Formula	Space group	System	Theory	Remark	Result
ligand-elimination step Rh(CH<sub>2</sub>CHCH<sub>2</sub>)* + H* → Rh* + CH<sub>3</sub>CHCH<sub>2</sub>* on Rh(100)	-	-	rev-vdW-DF2	this method puts whole depositions too far uphill	ΔE<sub>rxn</sub> (species adsorbed separately) 0.33 eV
non-crystalline Al<sub>2</sub>O<sub>3</sub> layer over a non-crystalline In<sub>3</sub>GaZn<sub>2</sub>O<sub>8</sub> underlayer	-	Ga atom (bonded to 4 O at 1.91 to 2.08 Å and 1 N at 2.04 Å; bonded to the added N; 1.0 Å into the amorphous In3GaZn2O8 from the interface) at an O vacancy with added N (charge +1; 0.1 Å into the amorphous In3GaZn2O8 from the interface) in a stack	r2SCAN ΔSCF on HSE06 geometries	atoms' shifts narrowly missed their lab check; one small model of the interface	Ga 2p chemical shift from the average binding energy in the bulk-like region of the amorphous In<sub>3</sub>GaZn<sub>2</sub>O<sub>8</sub> in the absence of the defect 0.54 eV
amorphous indium gallium zinc oxide with an atomic ratio of In:Ga:Zn = 2:1:2	-	In atom (neighbours O at 2.03, 2.13, 2.19 and 2.22 Å; H at 1.84 Å; nearest metal Zn at 3.12 Å; 1.84 Å from the defect) at an O vacancy holding one H (charge 0; as H on metal; the missing O was bonded to 2 In and 1 Zn; nearest metals Zn at 1.8 Å, In at 2.2 Å, In at 2.3 Å, Zn at 2.9 Å and Ga at 3.5 Å)	HSE06 on r2SCAN geometries	not checked against measurements; a learned potential made the glass; it may ionize in a larger cell; this method's Ga and In couplings were 30 to 70% too small in two measured radicals; the isotropic part lacks core polarization; this form is never the stable one in HSE06	isotropic ¹¹⁵In HFCC 774 MHz; ¹¹⁵In HFCC (smallest-magnitude principal component) 750 MHz; second-strongest principal hyperfine coupling to the indium-115 nucleus 751 MHz; largest-magnitude principal value of the ¹¹⁵In hyperfine tensor 821 MHz
hydroxylated α-cristobalite SiO<sub>2</sub>(101) (single silanols, 4.9 OH/nm²)	-	C atom (in C5H5MgO3; bonded to H and 2 C; C-C 1.34 to 1.49 Å) of the adsorbed product of the step O-Mg(C5H5)* + O3 → O-Mg(C5H5O3)* (earlier: MgCp2 binds at O-H and loses Cp as CpH), coverage 0.61 per nm²	HSE06 ΔSCF on r2SCAN+rVV10 geometries	not checked against measurements; the product may have lower forms	chemical shift of the C 1s binding energy against C with H, 2 C and Mg neighbours in magnesocene vapour -1.36 eV
gaseous SiF3(NH2)	-	name: aminotrifluorosilane	binary-encounter-Bethe (BEB) theory on Hartree-Fock orbitals with an ωB97M-V threshold	this method missed its lab check	maximum total electron-impact ionization cross section 7.06 Å²
oxygen adatom layer on the aluminum-terminated Ni<sub>2</sub>Al<sub>3</sub>(10-11) surface	-	1.21 nm² cell	RPBE//rev-vdW-DF2	not checked against measurements; the surface itself rearranges	E<sub>form</sub> per adsorbate (mean, 6.6 nm⁻², O<sub>2</sub>(g) reference) -4.07 eV; E<sub>form</sub> per adsorbate (mean, 12.4 nm⁻², O<sub>2</sub>(g) reference) -3.93 eV
LaF<sub>3</sub>(0001) surface	-	ligand transfer F* + B(OCH3)3 → OCH3* + BF(OCH3)2, which hands OCH3 to a top La atom (originally bonded to 9 F), 1.33 nm² cell	ωB97M-V//r2SCAN+rVV10	not checked against measurements	binding energy of the reactant on the surface before reaction (negative if bound) -1.28 eV; ΔE<sub>rxn</sub> (separated reactants → adsorbed products, before desorption) -0.81 eV
cristobalite-like GeSe2	I-42d	interstitial Mo	r2SCAN+rVV10	the spin is unsure; a lower state may be missing	number of unpaired electrons (q = +3) 3; number of unpaired electrons (q = +2) 2; number of unpaired electrons (q = +1) 1; number of unpaired electrons (q = 0) 0.0; μ_Mo in the PAW sphere at defect charge state q = +3 2.45 μB; μ_Mo in the PAW sphere at defect charge state q = +2 1.78 μB
hexagonal rhenium	P6<sub>3</sub>/mmc, hexagonal	free-standing wire, 0.46 nm across and running along [0001],, 5 atoms per repeat	r2SCAN meta-GGA	the relaxation wasn't fully converged; magnetic here, unlike the bulk, perhaps spuriously; a lower magnetic state may have been missed	Fermi-level density of states D(E<sub>F</sub>) after broadening (E<sub>F</sub> lying in the energy gap) 0.220 states/(eV atom)
hexagonal zirconium	P6<sub>3</sub>/mmc, hexagonal	in shear on (10-10) along [-12-10], other stresses relaxed	r2SCAN meta-GGA	-	small-strain shear modulus 44 GPa
single Co adatom on the Ru(0001) surface whose outermost layer is one-quarter Pd	-	-	r2SCAN+rVV10	not checked against measurements; the added element's arrangement is assumed	lowest-barrier direction's hop activation energy 0.494 eV
tetragonal zirconium silicate	I4<sub>1</sub>/amd, tetragonal	palladium in an interstitial position	r2SCAN with HSE06 band edges	a lower state may be missing; less sure for a partly filled d or f shell; an unsure finite-size correction; the host's gap may be too narrow	(+3/+4) level relative to the valence band maximum 0.67 eV; (+3/+4) level's depth below the conduction band minimum 5.78 eV; (+2/+3) level relative to the valence band maximum 1.36 eV; (+2/+3) level's depth below the conduction band minimum 5.09 eV